LDA gives trigonal lithium niobate a density of 4.830 g/cm³, a mean distance to the nearest neighbour of 1.908 Å, a lattice constant a of 5.072 Å, a lattice constant c of 13.69 Å and a shortest distance from Nb to another atom of 1.883 Å. Measurements on it find a density of 4.63 g/cm³ (single crystal) and a = 5.147, c = 13.856 Å (hexagonal axes). r²SCAN gives Lu₄AlNbO₁₀ (lutetium aluminum niobium oxide) (Cc, no. 9) (-1.2% equibiaxial strain in (100)) an electron effective mass of 8.27 electron masses. AM05 gives the Hf-Ti compound HfTi₃ (P4/mmm, no. 123) (applied [110]–[001] shear of +2.25%) a density of states within about 0.2 eV of the Fermi level of 1.698 states/eV per atom, an energy relative to the unstrained cell of 1.732 meV/atom and a shear stress of 1.367 GPa. LDA predicts that Cd₂MnO₄ (cadmium manganese oxide) (Fmmm, no. 69) (2.5 GPa) has a magnetic moment of 0.00 μB per atom. PBEsol predicts that rock-salt RbH (Fm-3m) (-0.75% biaxial strain in the (001) plane) has a density of 2.817 g/cm³, a mean distance to the nearest neighbour of 2.933 Å, a shortest distance from H to its first shell of neighbours of 2.933 Å, a longest distance from H to its first shell of neighbours of 2.962 Å and a strain normal to the (001) plane of 0.236 %. Experiment gives unstrained RbH (Fm-3m) a density of 2.595 g/cm³ (X-ray density). PBEsol predicts that Ba₂HgFeS₄ (barium mercury iron sulfide) (P4/mmm, no. 123) (+1% equibiaxial strain in (110)) has a strain normal to the (110) plane of -0.513 %. PBE gives α-quartz silica (-0.5% equibiaxial strain in (0001)) a strain normal to the (0001) plane of 0.098 %. PBEsol predicts that Li₃Co₂AuO₆ (lithium cobalt gold oxide) (C2/m, no. 12) has a formation energy of -1.28 eV per atom. rVV10 gives ScGe2SbS5 (P3m1) (remark: doubtful) an electron effective mass of 0.74 electron masses. Stillinger-Weber (force field) predicts that ZnHgS₂ (zinc mercury sulfide) (P-4m2, no. 115) has a bulk modulus of 77 GPa. PBE predicts that PtNiGe₂ (platinum nickel germanide) (Pmn2₁, no. 31) (uniaxial strain ε = +2% along [001]) has a longest distance from Ge to its first shell of neighbours of 2.681 Å and a mean transverse strain of -0.622 %. GW (G0W0 from PBE) predicts that O4 Si1 Sn1 (Pmn2₁, no. 31) (+1% equibiaxial strain in (001)) has a theoretical band gap of 3.40 eV. PBE+D3(BJ) gives Sn2S3Se (Cm) (+1.5% biaxial strain in the (100) plane) (remark: doubtful) a mean electronic relative permittivity of 9.485 and a long-wavelength refractive index (mean over directions) of 3.080. PBEsol predicts that silver tantalate (Pm-3m, no. 221) (+1.5% equibiaxial strain in (001)) has an electron effective mass of 0.32 electron masses. SCAN gives Ge2 Si3 Sn1 (P3m1, no. 156) (uniaxial strain ε = +2% along [1-100]) a density of states within about 0.2 eV of the Fermi level of 0.046 states/eV per atom. PBE+U gives ZnSiN2 (P21/c) (-1.5% biaxial strain in the (001) plane, other dimensions held) a theoretical band gap of 3.38 eV. PBE predicts that Y₄FeGa₆Ge₆ (yttrium iron gallium germanide) (Im-3m, no. 229) has a formation energy of -0.48 eV per atom. PBE predicts that InSnBr₃ (indium tin bromide) (Pnma, no. 62) has an electron effective mass of 0.33 electron masses. SevenNet-0 (machine-learned potential) predicts that Hf1 O8 Si1 Zr2 (Pmm2, no. 25) has a volume of 10.9 Å³ per atom. PBEsol predicts that Ba1 C1 Pd2 Te1 (P4mm, no. 99) (-2% equibiaxial strain in (001)) has a lattice constant a of 3.833 Å, a lattice constant c of 6.894 Å, a density of 8.028 g/cm³, a mean distance to the nearest neighbour of 2.488 Å, a shortest distance from Pd to its first shell of neighbours of 2.137 Å and a longest distance from Pd to its first shell of neighbours of 2.137 Å. MACE-MPA-0 (machine-learned potential) gives ZrSi3C4 (P3m1) a volume of 12.0 Å³ per atom. MACE-MPA-0 (machine-learned potential) gives MgIr2O4 (Fd-3m) a volume of 11.7 Å³ per atom. r²SCAN gives L12 PdCu3 (Pm-3m) (+2% biaxial strain in the (111) plane, other dimensions held) a mean distance to the nearest neighbour of 2.615 Å, a shortest distance from Cu to its first shell of neighbours of 2.615 Å and a longest distance from Cu to its first shell of neighbours of 2.649 Å. PBEsol predicts that Mg₂ScGa₃O₈ (magnesium scandium gallium oxide) (R-3m, no. 166) (remark: doubtful) has a hole mass (harmonic mean over directions) of 1.972 m_e.